- Ca2 Cl1 N1 (11-20) surface in R-3m, 5.4 Å film: HSE06@PBE conduction band minimum below the vacuum level 1.89 eV
- Ge in Cmcm, (001) surface, 13.2 Å film, hydrogen-capped: r2SCAN (remark: doubtful: the k-points may have missed a band edge, or a crossing of bands) conduction band minimum below the vacuum level 3.76 eV
- β-GaS in P63/mmc, sheet, 3 layers: r2SCAN conduction band minimum below the vacuum level 3.90 eV
- CsI in Fm-3m, (001) surface, 3.8 Å film: PBE conduction band minimum below the vacuum level 1.47 eV; vs expt.: CsI (Pm-3m): electron affinity 0.1 eV